Simulation summary

compound & case & theory & remark & result \\
\hline
clean (10$\bar{1}$0) surface of wurtzite ZnO & surface O atom (bonded to 3 Zn, and to Mo of the adsorbate; 0.1 Å above the adsorbate-free surface's top heavy atom; O-Zn 2.08 to 2.12 Å, O-adsorbate Mo 1.96 Å) beside the adsorbed product of the step MoO2Cl2 → MoO2Cl* + Cl*, coverage 0.75 per nm² & PBEsol ΔSCF on r²SCAN+rVV10 geometries & its lab check passed, but had no case like this; the product may have lower forms & O 1s XPS binding energy referred to the vacuum level of the surface before adsorption and calibrated to a single measured peak 536.29 eV; O 1s BE shift from the substrate signal 0.67 eV \\
BuOH adsorbed on amorphous Si2N2O with 1.7 NH2, 3.4 OH and 3.4 NH per nm² & coverage 0.85 per nm², intact & ωB97M-V//r²SCAN+rVV10 & not checked against measurements; one small patch, and a learned potential made the glass; the surface is metastable, as it has a lower form & E$_{ad}$ (negative values indicate attraction to the surface) -1.07 eV \\